Simulation summary

| formula | symmetry | method | result |
|---|---|---|---|
| BaLi2Pd | Cmcm, #63 | PET-OMat-S (machine-learned potential) | average volume per atom 26.1 Å^3/atom |
| Bi4S2SeTe3 | Imm2, #44 | BEEF-vdW | formation energy from the elements -0.06 eV atom⁻¹ |